Calculated properties

Compound	Functional	Remark	Migration activation energy of Ru monovacancies along [1-100] [eV]	Migration activation energy of Ru monovacancies along [11-2-3] [eV]	Ru self-interstitial migration energy along [1-100] [eV]	Ru self-interstitial migration energy along [11-2-3] [eV]
ruthenium self-diffusion along the symmetric [1-100] tilt grain boundary on the (11-22) plane in hcp Ru	r²SCAN	this method missed its lab check	1.83	1.08	1.88	0.36